Computed values

With AM05, we obtain for HfPt$_2$Cu in No. 139 a density of states within about 0.2 eV of the Fermi level of 0.360 states/eV per atom and a mean Fermi velocity of 5.861 10⁵ m/s.
With rev-vdW-DF2, we obtain for zinc blende beryllium selenide in No. 216 a volume of 17.2 Å³/atom.
With r2SCAN+rVV10, we obtain for ZrSeTe in No. 12 (-1.6% uniaxial strain along [100]) (remark: without LO-TO splitting) a highest zone-center phonon of 237 cm-1.
With r²SCAN, we obtain for Zr2CN in Pmmn (on the lattice of Nb2CN) a mean distance to the nearest neighbour of 2.210 Å and a mean distance from the Zr site to its 6 nearest neighbours of 2.227 Å.
With GGA-PBEsol, we obtain for CaV$_2$Ga$_4$ in No. 139 a bulk modulus of 112 GPa.
Calculations on SrCdC$_2$N$_4$ in No. 10 with r²SCAN yield a volume of 15.1 Å³/atom.
With HSE, we obtain for V3C2N in Immm (+1% biaxial strain in the (001) plane) a density of states within about 0.2 eV of the Fermi level of 0.429 states/eV per atom.
Calculations on ordered Sc$_{0.75}$Al$_{0.25}$N in No. 12 with HSEsol yield a calculated smallest direct gap of 2.380 eV.
Calculations on Y$_2$S$_2$Se in No. 71 with GGA-PBEsol (remark: without LO-TO splitting) yield a highest zone-center phonon of 305 cm-1.
Calculations on TiTaSb in I4/mmm with GGA-PBEsol yield a lowest optical phonon at the zone centre (negative if imaginary) of 95.55 cm⁻¹.
With PET-OMAD-S (machine-learned potential), we obtain for Pt2AgCu5 in I4/mmm an elastic constant C44 of 89.76 GPa, a Poisson's ratio (Hill average) of 0.353, a longitudinal speed of sound in a polycrystal of 4.307 km/s, a transverse speed of sound in a polycrystal of 2.053 km/s and an elastic Debye temperature of 292.5 K.
Calculations on AlB$_5$N$_6$ in No. 156 with DD-RSH-CAM yield a calculated band gap of 5.63 eV.
Calculations on BaRhO$_6$I in No. 149 (+2.25% shear strain between [11-20] and [0001]) with MACE-MPA-0+D3(BJ) (machine-learned potential) yield an energy relative to the unstrained cell of 0.757 meV/atom and a shear stress of 0.678 GPa.
Calculations on Mg$_3$Ir$_2$PdIn$_3$ in No. 189 with DFT-LDA yield a density of states within about 0.2 eV of the Fermi level of 0.410 states/eV per atom.
With SevenNet-l3i5 (machine-learned potential), we obtain for Ti$_5$MoN$_6$ in No. 164 a volume of 9.7 Å³/atom.
Calculations on Sr$_4$La$_2$AlInO$_2$ in No. 139 (on the lattice of Ca4La2AlInO2) with HISS yield a density of states within about 0.2 eV of the Fermi level of 0.121 states/eV per atom.